Simulation summary

At the LAK + Landauer transport level, intergranular O in bcc W (Σ19 (116)[1-10] symmetric tilt boundary) (interstitial, 1.62 solute atoms/nm²) (remark: the same calculation in r2SCAN missed its lab check on pure metals' clean boundaries; the functionals differ widely on the added resistance; may not be converged) shows a solute-induced increase in specific grain boundary resistance of -0.070 fΩ m², an area-specific resistance of 1.50 fΩ m², a ⟨R⟩, average electron reflection probability of 53.7 % and a Landauer conductance per unit area of 0.3581 ×10¹⁵ S/m².

At the r²SCAN + Landauer transport level, fcc Ir bicrystal with an asymmetric 52.2° Σ75 boundary (3 -4 0)∥(2 -11 10) and interstitial C at the boundary (number 145 of 160 candidate sites, most stable first, ranked by a machine-learned force field, solute areal density 0.9 nm⁻²) (remark: this method missed its lab check on pure metals' clean boundaries; it moved off that site as it relaxed) shows a solute-induced increase in specific grain boundary resistance of 0.031 fΩ m², an area-specific resistance of 0.618 fΩ m², a 1 − T̄ for electrons incident from the (3 -4 0) grain (T̄ = mean transmission probability) of 55.9 %, a 1 − T̄ for electrons incident from the (2 -11 10) grain (T̄ = mean transmission probability) of 55.2 % and a Landauer conductance per unit area of 0.8992 ×10¹⁵ S/m².

According to r²SCAN + Landauer transport, S at the (11-24)[1-100] symmetric tilt grain boundary in hcp Ru (interstitial, 1.55 solute atoms per nm²) (remark: this method missed its lab check on pure metals' clean boundaries; may not be converged) has a solute-induced increase in specific grain boundary resistance of -0.074 fΩ m², an area-specific resistance of 0.668 fΩ m², a ⟨R⟩, average electron reflection probability of 54.1 % and a Landauer conductance per unit area of 0.8097 ×10¹⁵ S/m².

At the LAK + Landauer transport level, N at the Σ19 (331)[1-10] symmetric tilt grain boundary in fcc Cu (interstitial, 3.59 solute atoms per nm²) (remark: the same calculation in r2SCAN missed its lab check on pure metals' clean boundaries; may not be converged) shows a solute-induced increase in specific grain boundary resistance of 0.283 fΩ m², an area-specific resistance of 0.547 fΩ m², a ⟨R⟩, average electron reflection probability of 38.7 % and a Landauer conductance per unit area of 0.7085 ×10¹⁵ S/m².